Simulation summary

monoclinic (P21/c) HfO2 with Ce on 12.5% of the cation sites, with the dopants filling adjacent cation planes in turn, normal to the polar phase's c axis (stress-free, Hf28Ce4O64 cell) was studied in HSE06 on r2SCAN+rVV10 geometries (remark: not checked against measurements), where its ΔE vs. Pca2_1 equals -41.4 meV per formula unit.

La/Ta co-substituted ZrO2 (monoclinic, P21/c) with cation fractions of 12.5% and 12.5%, respectively (cell and ions relaxed to zero stress, single Zr24La4Ta4O64 SQS cell) was studied in HSE06 on r2SCAN+rVV10 geometries (remark: not checked against measurements; the polar phase is strongly distorted), where its ΔE vs. Pca2_1 equals 3.2 meV per formula unit.